With GGA-PBE, we obtain for Hf₂Si₃C₅ (R3m) (+1% biaxial strain in the (0001) plane) a mean electron mass of 0.73 m_e.
With GGA-PBE, we obtain for MgZnSSe (P3m1) (+3% biaxial strain in the (0001) plane) a mean electron mass of 0.17 m_e.